1. CdMoN2 in P63mc, No. 186: LDA density of states within about 0.2 eV of the Fermi energy 0.144 states/eV per atom
2. Pt2Sn5 in R-3m, No. 166: HISS+SOC density of states within about 0.2 eV of the Fermi energy 0.292 states/eV per atom
3. AgBi in Pmma, on the lattice of CuBi: rev-vdW-DF2 density of states within about 0.2 eV of the Fermi energy 0.357 states/eV per atom
4. CaPdGa2Ge in I4mm, No. 107: r2SCAN density of states within about 0.2 eV of the Fermi energy 0.297 states/eV per atom
5. NiCuSn in Imma, No. 74, at 4.5 gigapascals: PBEsol density of states within about 0.2 eV of the Fermi energy 0.597 states/eV per atom
6. MgTiPt6 in P4/mmm: r2SCAN density of states within about 0.2 eV of the Fermi energy 0.626 states/eV per atom
7. NbMoCo3Al3 in Pmm2: MS-PBEl density of states within about 0.2 eV of the Fermi energy 0.549 states/eV per atom, DOS spin polarization near E_F 22.46 %, largest on-site spin moment 1.749 Bohr magnetons
8. Co5Ge3 in Cmmm, No. 65, under biaxial strain of +2.4% in the (010) plane: PBEsol density of states within about 0.2 eV of the Fermi energy 0.684 states/eV per atom, DOS spin polarization near E_F -12.36 %, largest on-site spin moment 0.641 Bohr magnetons, ⟨σ_∥⟩ (tension positive) 7.673 GPa
9. TaPd3 in Pmmn, No. 59, at the lattice parameters of TaNi3: r2SCAN density of states within about 0.2 eV of the Fermi energy 0.394 states/eV per atom, Hill-averaged shear modulus G_H 187.2 GPa, Young's modulus (Voigt–Reuss–Hill average) 511.8 GPa, Poisson's ratio (Voigt–Reuss–Hill average) 0.367, longitudinal sound velocity v_l (polycrystalline) 7.171 km s⁻¹, transverse elastic wave velocity in the polycrystal 3.287 km s⁻¹
10. Ru2AgNiAl4 in P4mm, No. 99: LDA density of states within about 0.2 eV of the Fermi energy 0.494 states/eV per atom
11. CuIn2AlO5 in P3m1, No. 156: BEEF-vdW density of states within about 0.2 eV of the Fermi energy 0.276 states/eV per atom
12. YScNb3C4 in Cm, No. 8, under biaxial strain of +2.4% in the (001) plane: PBEsol density of states within about 0.2 eV of the Fermi energy 0.383 states/eV per atom, strain energy per atom 20.49 meV per atom, ⟨σ_∥⟩ (tension positive) 9.868 GPa
13. Mg2TiAl in P4/mmm, No. 123: WC density of states within about 0.2 eV of the Fermi energy 0.584 states/eV per atom, average band velocity magnitude at E_F 3.735 10⁵ m/s
14. Hf5Mn4Cu in P4/mmm, No. 123: HSE06 density of states within about 0.2 eV of the Fermi energy 0.589 states/eV per atom, DOS spin polarization near E_F -42.10 %, largest on-site spin moment 3.409 Bohr magnetons
15. Ni2FeCo in I-4m2, No. 119: HSE06 density of states within about 0.2 eV of the Fermi energy 0.313 states/eV per atom, DOS spin polarization near E_F -35.30 %, largest on-site spin moment 3.288 Bohr magnetons
16. NiAs-type niobium(II) sulfide in P63/mmc, No. 194, -2.25% uniaxial deformation along [11-20]: r2SCAN density of states within about 0.2 eV of the Fermi energy 0.650 states/eV per atom, average band velocity magnitude at E_F 5.404 10⁵ m/s, strain energy per atom 3.819 meV per atom, uniaxial tensile stress (negative in compression) -3.653 GPa
17. DyNi2Pb in Fm-3m: LDA density of states within about 0.2 eV of the Fermi energy 2.675 states/eV per atom, average band velocity magnitude at E_F 1.190 10⁵ m/s, DOS spin polarization near E_F -71.96 %, largest on-site spin moment 5.183 Bohr magnetons
18. UPtGa5 in P4/mmm, No. 123: PBEsol (remark: not the ground state) density of states within about 0.2 eV of the Fermi energy 0.909 states/eV per atom, DOS spin polarization near E_F 57.56 %
19. AgAu2Sn in Cmc21, No. 36: PBEsol (remark: doubtful) density of states within about 0.2 eV of the Fermi energy 0.367 states/eV per atom
20. Zr4PbSiN2 in P2/m, No. 10, at the lattice parameters of Ti4PbSiN2: HSE06 density of states within about 0.2 eV of the Fermi energy 0.321 states/eV per atom
21. Sc2CoPb in P4/mmm, No. 123: r2SCAN (remark: doubtful: it relaxed to a cell whose proportions differ from the given one's by over 8%) density of states within about 0.2 eV of the Fermi energy 0.388 states/eV per atom, average band velocity magnitude at E_F 5.048 10⁵ m/s, DOS spin polarization near E_F 14.35 %, largest on-site spin moment 1.721 Bohr magnetons, orbital moment m_orb of the most strongly magnetic element 0.051 Bohr magnetons
22. CoRuAl in P3m1, No. 156, at the lattice parameters of CoAgAl: PBEsol density of states within about 0.2 eV of the Fermi energy 1.020 states/eV per atom, DOS spin polarization near E_F -31.09 %, Hill-averaged shear modulus G_H 69.84 GPa, Young's modulus (Voigt–Reuss–Hill average) 173.5 GPa, elastic tensor component C11 234.3 GPa, elastic tensor component C12 83.31 GPa
23. ReB3 (rhenium triboride) in R-3m, No. 166, under biaxial strain of -3% in the (0001) plane: r2SCAN density of states within about 0.2 eV of the Fermi energy 0.258 states/eV per atom, ⟨σ_∥⟩ (tension positive) -18.37 GPa
24. ZrW2TaSi4 in C2/m: MVS density of states within about 0.2 eV of the Fermi energy 0.523 states/eV per atom